When C₁₄N₂H₆SeS (space group #1) is calculated with PET-OMat-S+D3(BJ) (machine-learned potential), the modulus of rigidity (Hill average) is 18.11 GPa, the E_VRH is 46.34 GPa, the highest Γ-point phonon frequency of the simulation cell is 3131 cm-1, the formation energy referenced to the P1 phases of C₇NH₃S and C₇NH₃Se is 0.348 meV/atom and the Voigt-Reuss-Hill Poisson ratio ν_VRH is 0.279.